Formula	Symmetry	System	Functional	Result	experimental value
Cu2PF	R-3m	-	DFT-PBEsol	calculated density 6.037 g/cm3; average distance from each atom to its closest neighbor 2.322 Å; a-axis length 3.021 Å; lattice parameter c 18.49 Å; ⟨d_NN⟩ (Cu site, 6-fold coordination) 2.327 Å	-
ordered Mg0.5Zn0.5Se	#160	-	DFT-PBEsol	calculated density 4.238 g/cm3; average distance from each atom to its closest neighbor 2.474 Å; a-axis length 4.085 Å; lattice parameter c 20.14 Å; ⟨d_NN⟩ (Se site, 4-fold coordination) 2.508 Å	-
In2AlN3	P3m1	-	DFT-PBE	calculated density 5.816 g/cm3; average distance from each atom to its closest neighbor 2.046 Å; a-axis length 3.412 Å; lattice parameter c 16.91 Å; ⟨d_NN⟩ (N site, 4-fold coordination) 2.101 Å	-
MgW2 intermetallic	#227	-	DFT-PBE	calculated density 11.86 g/cm3; average distance from each atom to its closest neighbor 2.842 Å; a-axis length 7.600 Å; ⟨d_NN⟩ (W site, 6-fold coordination) 2.687 Å	-
RhNiAuZn	F-43m	-	DFT-PBEsol	calculated density 13.07 g/cm3; average distance from each atom to its closest neighbor 2.596 Å; a-axis length 5.995 Å; ⟨d_NN⟩ (Rh site, 8-fold coordination) 2.596 Å	-
Ti2NbN3	P-3m1	-	DFT-PBEsol	calculated density 6.574 g/cm3; average distance from each atom to its closest neighbor 2.117 Å; a-axis length 3.006 Å; lattice parameter c 7.444 Å; ⟨d_NN⟩ (Ti site, 6-fold coordination) 2.110 Å	-
Rb2Hf2O5 (rubidium hafnium oxide)	#123	-	DFT-PBE	calculated density 6.675 g/cm3; average distance from each atom to its closest neighbor 2.239 Å; a-axis length 4.069 Å; lattice parameter c 9.135 Å; average distance from the Rb site to its first coordination shell 3.161 Å	-
NaCu4S3 (sodium copper sulfide)	#123	-	DFT-r2SCAN	calculated density 4.780 g/cm3; average distance from each atom to its closest neighbor 2.422 Å; a-axis length 3.778 Å; lattice parameter c 9.086 Å; ⟨d_NN⟩ (Na site, 20-fold coordination) 3.448 Å	-
AuBi3 intermetallic	#221	-	DFT-PBEsol	calculated density 12.74 g/cm3; average distance from each atom to its closest neighbor 3.361 Å; a-axis length 4.753 Å; minimum nearest-neighbour distance for Au 3.361 Å	-
B2 CoGa	#221	-	DFT-PBE	calculated density 8.912 g/cm3; average distance from each atom to its closest neighbor 2.497 Å; a-axis length 2.883 Å; ⟨d_NN⟩ (Co site, 8-fold coordination) 2.497 Å	a = 2.88 Å (CsCl type)
Si3Sb4	P31c	-	DFT-PBEsol	calculated density 4.739 g/cm3; average distance from each atom to its closest neighbor 2.605 Å; a-axis length 10.92 Å; lattice parameter c 7.750 Å; ⟨d_NN⟩ (Sb site, 3-fold coordination) 2.632 Å	-
SnZnSeTe	#160	-	rev-vdW-DF2	calculated density 5.850 g/cm3; average distance from each atom to its closest neighbor 2.724 Å; a-axis length 4.121 Å; lattice parameter c 22.62 Å; ⟨d_NN⟩ (Zn site, 6-fold coordination) 2.976 Å	-
MnRu intermetallic	#38	-	DFT-PBEsol	calculated density 10.83 g/cm3; average distance from each atom to its closest neighbor 2.525 Å; a-axis length 4.051 Å; lattice parameter b 2.612 Å; lattice parameter c 4.522 Å; ⟨d_NN⟩ (Ru site, 12-fold coordination) 2.568 Å	-
KTaO3 (potassium tantalum oxide)	#221	at 4 GPa	DFT-PBEsol	calculated density 7.166 g/cm3; average distance from each atom to its closest neighbor 2.144 Å; ⟨d_NN⟩ (K site, 3-fold coordination) 2.800 Å	KTaO3 (cubic perovskite, Pm-3m) at ambient pressure: density 7.012 g/cm³
Pb2Sb2O5	#164	-	rev-vdW-DF2	calculated density 8.183 g/cm3; average distance from each atom to its closest neighbor 2.421 Å; a-axis length 3.589 Å; lattice parameter c 13.42 Å; ⟨d_NN⟩ (Pb site, 6-fold coordination) 2.586 Å	-
Mg3CdO4	Pm-3m	+2% biaxial strain in the (001) plane	DFT-PBEsol	calculated density 4.757 g/cm3; average distance from each atom to its closest neighbor 2.165 Å; shortest Cd–neighbor distance in the first coordination shell 2.165 Å; largest Cd–ligand distance in the first coordination shell 2.242 Å; (001) out-of-plane strain -1.496 %	-
Y2Bi2AsCl	#156	-	r2SCAN+D3(BJ)	calculated density 6.557 g/cm3; average distance from each atom to its closest neighbor 2.960 Å; a-axis length 3.977 Å; lattice parameter c 26.12 Å; ⟨d_NN⟩ (As site, 6-fold coordination) 2.861 Å	-
GeTiO4	P-6m2	-	DFT-PBEsol	calculated density 2.227 g/cm3; average distance from each atom to its closest neighbor 1.761 Å; a-axis length 5.808 Å; lattice parameter c 9.418 Å; ⟨d_NN⟩ (Ti site, 4-fold coordination) 1.799 Å	-
Ti2NCl	#187	-	DFT-PBE	calculated density 4.824 g/cm3; average distance from each atom to its closest neighbor 2.270 Å; a-axis length 2.994 Å; lattice parameter c 6.438 Å; ⟨d_NN⟩ (Cl site, 6-fold coordination) 2.578 Å	-
HfN	P63/mmc	-	DFT-PBE	calculated density 13.60 g/cm3; average distance from each atom to its closest neighbor 2.275 Å; a-axis length 3.155 Å; lattice parameter c 5.452 Å; minimum nearest-neighbour distance for Hf 2.275 Å	HfN (Fm-3m): density 13840 kg/m³
In5GaP5Sb	#156	-	DFT-PBEsol	calculated density 4.917 g/cm3; average distance from each atom to its closest neighbor 2.526 Å; a-axis length 4.164 Å; lattice parameter c 20.70 Å; ⟨d_NN⟩ (P site, 4-fold coordination) 2.532 Å	-
WTiO4 (tungsten titanium oxide)	#65	-	DFT-PBEsol	calculated density 7.601 g/cm3; average distance from each atom to its closest neighbor 1.971 Å; a-axis length 6.630 Å; lattice parameter b 6.859 Å; lattice parameter c 2.841 Å; ⟨d_NN⟩ (W site, 6-fold coordination) 1.998 Å	-
NbO2 (niobium oxide)	#74	-	DFT-PBEsol	calculated density 4.048 g/cm3; average distance from each atom to its closest neighbor 1.931 Å; a-axis length 4.121 Å; lattice parameter b 6.792 Å; lattice parameter c 7.323 Å; ⟨d_NN⟩ (Nb site, 5-fold coordination) 1.983 Å	NbO2 (tetragonal, I41/a): density 5.9 g/cm³ (theoretical density)
Ni2LiAg3H4 (nickel lithium silver hydride)	#38	-	DFT-PBEsol	calculated density 7.729 g/cm3; average distance from each atom to its closest neighbor 1.783 Å; a-axis length 4.317 Å; lattice parameter b 4.314 Å; lattice parameter c 10.43 Å; ⟨d_NN⟩ (Ni site, 2-fold coordination) 1.584 Å	-